Calculated properties

crystal, space group, system, functional, remark, principal ²⁷Al hyperfine coupling of smallest magnitude [MHz], intermediate-magnitude principal value of the ²⁷Al hyperfine tensor [MHz], largest-magnitude principal component of A(²⁷Al) [MHz]
alpha-Al2O3, R-3c, "La on Al's site next to Zn on Al's site, charge 0, spin 1/2, about C1 symmetry, nucleus: Al with 6 O at 1.85 to 1.98 Å, 1.85 Å from the atom with the most spin", HSE06 hybrid DFT, the isotropic part lacks core polarization, -12.9, -14.9, -15.6
AlN (aluminium nitride), -, "mercury substituting for aluminum (HgAl), charge +1, spin 1, about Cs symmetry, nucleus: Al with 4 N at 1.87 to 1.90 Å, 3.84 Å from the atom with the most spin, mean of 2 alike", HSE06 hybrid DFT, the isotropic part lacks core polarization, -2.65, -4.10, -4.26